First-principles data

trigonal Bi₂O₃ [#164]; r2SCAN shifted to the HSE06 gap+SOC; RI at 589 nm (polarization ⊥ c): 3.30; refractive index along the c axis at 589 nm: 3.24; vs expt.: Bi2O3 (P21/c): refractive index = 2.48 (at 580 nm); Bi2O3 (monoclinic, P21/c): refractive index = 2.45 (at 589 nm, only one index listed)
monoclinic Ba₂Ni₂Ge₂N [#12]; r²SCAN; minimum Ni–N interatomic distance: 1.75 Å; minimum Ni–Ge interatomic distance: 2.38 Å; minimum Ba–N interatomic distance: 2.85 Å
orthorhombic Fe₃OF₅ [#31]; r2SCAN+U; mean Bader atomic volume of iron: 9.0 Å³; mean Bader atomic volume of oxygen: 13.8 Å³; mean Bader atomic volume of fluorine: 13.1 Å³
orthorhombic ordered Rb₀.₅Li₀.₅YO₂ [#63]; HSE; theoretical Eg (direct): 5.20 eV; theoretical band-gap energy (incl. SOC): 5.15 eV
C5H18Cl3N5O3RuS [P21]; r2SCAN+rVV10; formation energy relative to the convex hull: 160 meV per atom; E_coh: 4.03 eV per atom; mass per unit volume: 1.97 g/cc
rhombohedral PbZn(SeO₄)₂ [#148]; r2SCAN shifted to the HSE06 gap+SOC; direct absorption onset at α = 1 μm⁻¹: 5.25 eV; theoretical absorption onset relative to the band gap: 0.38 eV; direct absorption onset at α = 10 μm⁻¹: 5.44 eV; direct absorption coefficient at 589 nm: 0.00 per μm; ideal solar conversion efficiency of a 0.5 micron thick PV cell without phonon-assisted absorption: 0.0 %
Sr2UNpS6 [P21/c]; r2SCAN+rVV10; net magnetic moment μ: 0.5 Bohr magnetons per atom
monoclinic TlPbMnCl₅ [#15]; r2SCAN+U+rVV10 shifted to the HSE06 gap; static refractive index n(0): 1.88; optical dielectric constant: 3.54; refractive index at a wavelength of 589 nm: 1.93; optical birefringence (λ → ∞): 0.050; optical birefringence at 589 nm: 0.056; Abbe's number: 24
rhombohedral Y₂PtSe [#160]; r2SCAN+rVV10; density of states at the Fermi energy including spin-orbit interaction: 0.31 per eV per atom
monoclinic K₄(CO₃)₂·3H₂O [#15]; r2SCAN+rVV10; mean Bader atomic volume of potassium: 18.6 Å³; mean Bader atomic volume of hydrogen: 1.7 Å³; mean Bader atomic volume of carbon: 3.3 Å³; mean Bader atomic volume of oxygen: 16.7 Å³
monoclinic Ga₂Ti₂O₇ [#14]; r²SCAN; absolute value of the nuclear quadrupole coupling constant of titanium: 27.8 MHz; highest Ti NQR frequency: 5.91 MHz
orthorhombic CaPtGaSn [#38]; r²SCAN; V/N: 21 Å^3/atom
orthorhombic Sc₂Zn₃Ga [#25]; r²SCAN; net magnetic moment μ: 0.1 Bohr magnetons per atom
orthorhombic SrMgAl₂Sn [#44]; r²SCAN; Sr 4d partial density of states at the Fermi level per eV per Sr atom: 0.28; Al 3p partial density of states at the Fermi level per eV per Al atom: 0.25; Sn 5s partial density of states at the Fermi level per eV per Sn atom: 0.085; Sn 5p partial density of states at the Fermi level per eV per Sn atom: 0.21
hexagonal Cs₅AuP₂ [#194]; r2SCAN+rVV10 shifted to the HSE06 gap; RI at 589 nm (polarization ⊥ c): 2.68; refractive index along the c axis at 589 nm: 3.68
monoclinic SrPdO(AsO₄) [#15]; r²SCAN; logarithmic volume derivative of the magnetic moment: 0.11; B: 59.1 GPa
rhombohedral Cs₆SrCl₈ [#148]; r2SCAN+rVV10; V/N: 38 Å^3/atom
orthorhombic Fe₂RhPt [#65]; r²SCAN; g(EF): 0.54 per eV per atom
rhombohedral La₄Ga₃ [#148]; r²SCAN; colour parameter L*: 83; color coordinate a*: -2; b* (CIELAB color): 1; chroma (C*ab): 2
AuO [C2/m]; r2SCAN+rVV10; B/G ratio: 4.10; longitudinal wave velocity: 2.64 km/s; transverse elastic wave velocity vt: 1.13 km/s; average sound velocity: 1.28 km/s; Debye temperature: 155 K; κL,min: 0.45 W/m·K
KCa(CO3)F [P-6m2]; HSE; theoretical Eg (direct): 6.17 eV; theoretical band-gap energy (incl. SOC): 6.17 eV
trigonal VMnGaC [#164]; r²SCAN; ΔEf: -0.4 eV per atom
trigonal Tm₂O₂Se [#164]; r²SCAN; energy separation ΔE to the next valence band: 0.00 eV
monoclinic Mg₇In₂Ga₂ [#12]; r²SCAN; interband ε2 at 3 eV: 7.2; interband ε2 at 5 eV: 1.4